CrH2 [Fm-3m]
functional: DFT-PBE
remark: not the ground state
density of states within about 0.2 eV of the Fermi level: 0.564 states/eV per atom
mean Fermi velocity: 3.297 10⁵ m/s
spin polarisation near the Fermi level: 21.50 %
shear modulus (Hill average): 101.2 GPa
Young's modulus (Hill average): 253.5 GPa
elastic constant C11: 306.1 GPa

Ni$_2$HfSi$_2$ [I4/mmm, no. 139], under 6 GPa pressure
functional: DFT-PBE
density of states within about 0.2 eV of the Fermi level: 0.519 states/eV per atom